Calculated properties

When tetragonal mercury indium selenide in I-42m is calculated with r2SCAN with spin-orbit coupling, the share of the conduction edge's spins on one axis in r2SCAN is 50 % and the valley splitting of the valence edge in r2SCAN is 0.000 meV.
When tetragonal copper indium ditelluride in I-42d is calculated with r2SCAN with spin-orbit coupling, the share of the conduction edge's spins on one axis in r2SCAN is 50 %, the overall share of the conduction edge's spins on one axis in r2SCAN is 50 % and the valley splitting of the valence edge in r2SCAN is 0.000 meV.